Task: estimate the r2SCAN result for AgAuBi (F-43m, no. 216).
Answer: reflectivity (450 nm) 65 %, reflectivity (550 nm) 53 %, reflectivity (633 nm) 38 % and reflectivity (650 nm) 35 %

Q: What does r2SCAN give for Ca6Rh5O15 (R32, no. 155)?
A: The density of states effective mass for electrons is 9.0 m_0, the effective density of states in the conduction band at 300 K is 6.8e+20 per cm³, the energy separation to the next conduction band of the same spin is 0.00 eV, the hole effective mass is 6.1 m_0, the hole density-of-states effective mass is 5.2 m_0 and the effective DOS Nv (T = 300 K) is 2.9e+20 per cm³.

Task: estimate the r2SCAN+U result for HfTaVO6 (P42nm, no. 102).
Answer: hydrostatic pressure coefficient of the energy gap -6.1 meV/GPa, calculated band gap volume deformation potential 1.39 eV, calculated derivative of the smallest direct gap with respect to ln V 1.39 eV, logarithmic derivative of the magnetic moment with respect to volume 0.19 and bulk modulus B 227 GPa

Q: What does r2SCAN give for TbNi4As2 (P42/mnm)?
A: The absolute value of the nuclear quadrupole coupling constant of arsenic is 54.2 MHz and the As NQR frequency ν_NQR (highest line) is 29.8 MHz.

Task: estimate the r2SCAN result for Ti2TaP (Cmcm, no. 63).
Answer: modulus of rigidity (G) 96.3 GPa, Young's modulus 246 GPa, Poisson's ratio 0.28, mass per unit volume 8.27 g/cm³, bulk modulus B 182 GPa and AU 0.13

Q: What does r2SCAN give for inverse Heusler Fe2RuGe?
A: The enthalpy of formation is -0.11 eV per atom.

Task: estimate the r2SCAN result for V2AlB6 (P6/mmm, no. 191).
Answer: B0 237 GPa

Task: estimate the r2SCAN result for NaLi3Ti2O6 (C2/m).
Answer: Na-site Vzz 0.77 ×10²¹ V/m², (Vxx − Vyy)/Vzz at the Na site 0.80, absolute value of the nuclear quadrupole coupling constant of sodium 1.94 MHz, Na NQR frequency ν_NQR (highest line) 1.07 MHz, Ti-site Vzz 1.50 ×10²¹ V/m² and (Vxx − Vyy)/Vzz at the Ti site 0.22

Task: estimate the r2SCAN+rVV10 result for PdSbSe3 (P21/m, no. 11).
Answer: minimum palladium–selenium bond distance d_min 2.56 angstrom and minimum antimony–selenium bond distance d_min 2.61 angstrom

Q: What does r2SCAN give for SrMg2Ag2 (I4/mmm, no. 139)?
A: The mean Bader basin volume V_Bader of Sr is 22.1 Å3, the mean Bader basin volume V_Bader of Mg is 11.0 Å3 and the mean Bader basin volume V_Bader of Ag is 40.9 Å3.

Task: estimate the r2SCAN result for ordered LaNi2Ga1.5Al0.5 (P-4m2, no. 115).
Answer: intraband plasma frequency 3.93 eV, square root of the mean-square Fermi velocity 3.85 ×10⁵ m/s, ρ·λ 13.0 ×10⁻¹⁶ Ω m², minimum unscreened plasma frequency 2.75 eV, maximum plasma frequency 4.40 eV and resistivity–mean free path product along the best axis 10.4 ×10⁻¹⁶ Ω m²

As measured, Na2In2SiS6 (Cc) has a band gap of 3.27 eV (monoclinic).
Q: What does r2SCAN give for Na2In2SiS6 (Cc, no. 9)?
A: The r2SCAN band gap before spin-orbit correction is 2.85 eV.

Task: estimate the r2SCAN+rVV10 result for K2In2Se3 (C2/m, no. 12).
Answer: enthalpy of formation -1.09 eV per atom

Task: estimate the r2SCAN+rVV10 result for HgAuAsS3 (Cc, no. 9).
Answer: mean Bader basin volume V_Bader of Hg 23.8 Å3, mean Bader basin volume V_Bader of Au 23.3 Å3, mean Bader basin volume V_Bader of As 19.9 Å3 and mean Bader basin volume V_Bader of S 23.5 Å3

Task: estimate the r2SCAN result for ScMgZr2O (P4/mmm, no. 123).
Answer: unscreened Drude plasma frequency ħω_p 3.48 eV, smallest eigenvalue of the unscreened plasma frequency tensor 3.20 eV, position of the lowest plasmon resonance 8.72 eV, total solar absorptance of an opaque surface 45 %, T_vis of a 10 nm film 27 % and width of the hyperbolic frequency range 0.00 eV

Task: estimate the r2SCAN result for NbV6Sn6 (P6/mmm, no. 191).
Answer: B0 112 GPa